Simulation summary

PBEsol ΔSCF on r2SCAN+rVV10 geometries run on bixbyite Y2O3 exposing an adsorbate-free (111) plane, surface Y atom (bonded to 5 O, and to Cl of the adsorbate; 0.8 Å below the adsorbate-free surface's top heavy atom; one of 3 alike) beside reacted MoO2Cl2 (split into ClMoO2 (on O and Y) and Cl (on Y)), coverage 0.52 per nm² (remark: its lab check passed, but had no case like this; its calibration, in a metal, may not carry over; other products may be lower; less sure for a transition metal in a compound) finished: Y 3d5/2 core-level binding energy (CLBE, from the surface's pre-adsorption vacuum level, aligned to one measured peak) = 160.79 eV